Simulation summary

| crystal | case | theory | remark | result |
|---|---|---|---|---|
| amorphous indium zinc oxide with an atomic In:Zn ratio of 1:2 | O atom (bonded to 2 In and 1 Zn; to 2 In and 2 Zn without the defect; 3.53 Å from the defect) at interstitial H (charge -1; as H on metal; nearest metals Zn at 1.6 Å, In at 2.3 Å, In at 2.5 Å, Zn at 2.8 Å and In at 3.1 Å) | HSE06 on r2SCAN geometries | such values missed their lab check; a learned potential made the glass; the structure isn't a minimum in HSE06; usually not the lowest form at this charge; includes a lasting rearrangement of the glass | quadrupole coupling C_Q of ¹⁷O 3.46 MHz |
| the aqueous half-reaction [Te(OH)6] + 2 e⁻ ⇌ [TeO2(OH)2]²⁻ + 2 H2O | - | ωB97M-V/C-PCM//B3LYP-D4 with no outer waters and a literature proton hydration energy | the same calculation in ωB97M-V/SMD missed its lab check | standard reduction potential vs SHE 0.00 V |
| Mo(110) (clean surface) | reaction Mo(NMe2)4 → Mo(NMe2)3* + NMe2* (Mo(NMe2)4 = tetrakis(dimethylamido)molybdenum) at a full inhibitor layer of bis(dimethylamino)dimethylsilane (bound by SiMe2(NMe2)2 → SiC6H17N2* + ½ H2; 2.0 per nm²), 1.54 nm² of surface per supercell | r2SCAN+rVV10 | not checked against measurements; a product has no bond to the surface, and might desorb; the inhibitors move aside, over an unknown barrier | reaction energy (from the separated reactants to the adsorbed products) 0.41 eV |
| O⁻ + Y(OH) dissociation channel of isolated YO(OH)⁻ | - | ωB97M-V//ωB97X-D3(BJ) | not checked against measurements | dissociation energy at 0 K 5.45 eV |
| amorphous InGaZnO4 | In atom (bonded to 6 O; 3.42 Å from the defect) at interstitial H (charge -1; as H on metal; nearest metals Zn at 1.7 Å, Ga at 1.7 Å, Ga at 3.1 Å, In at 3.4 Å and In at 3.4 Å) | LAK on r2SCAN geometries | such values missed their lab check, which had only other elements; a learned potential made the glass; usually not the lowest form at this charge; includes a lasting rearrangement of the glass; the sign means little, as η is near 1 | quadrupole coupling C_Q of ¹¹⁵In -313 MHz |
| amorphous MoO3 with 4.1 OH per nm² (a model of molybdenum's native oxide) | reaction [C6H6N]* + MoCl5 → Cl* + [C6H6N]MoCl4 at a full inhibitor layer of aniline (bound by aniline + OH* → C6H6N* + H2O; 2.7 per nm²), 1.46 nm² cell, gas at 10 Pa | transition-state theory on optB88-vdW//r2SCAN+rVV10 | not checked against measurements; a structure isn't fully relaxed; from a constrained structure, not a true saddle; one patch of a glass that a learned potential made; with estimated vibrations | log10 of the net rate per site in s⁻¹, ignoring competing reactions (250 °C) -3.7; log10 of the net rate per site in s⁻¹, ignoring competing reactions (400 °C) -3.0; log10 of the net rate per site in s⁻¹, ignoring competing reactions (550 °C) -2.5 |
| BF3 adsorbed on θ-TaN(0001), with a full layer of NH in the places of the next N | coverage 1.12 per nm², intact | vdW-DF2 | an idealized termination; a bond of the surface opens | shortest bond from adsorbate B to surface N 1.56 Å |
| dissociative electron ionisation of isolated SiH2(OH)2 (products: SiH2(OH), OH⁺, 2 e⁻) | - | PBE0-D3(BJ)//ωB97X-D3(BJ) | not checked against measurements | thermochemical threshold energy at 0 K 18.31 eV |